Computed values

With r²SCAN, we obtain for an In atom (bonded to 5 O; 3.05 Å from the defect) at interstitial H (charge -1; as H on metal; nearest metals In at 1.8 Å, Ga at 3.0 Å, Ga at 3.0 Å, In at 3.0 Å and Zn at 3.1 Å) in low-density non-crystalline InGaZnO4 (mass density 4.75 g/cm³) (remark: not checked against measurements; a learned potential made the glass; usually not the lowest form at this charge; without the cell's charged background, about 0.2 eV higher per unit of positive charge; with the core hole its sign may differ) an In 1s XPS binding energy shift (initial-state approximation) referenced to the mean of all In sites in the defect-free film of -0.37 eV and an In 1s binding energy shift in the initial-state approximation, relative to the same atom without the defect of -0.05 eV.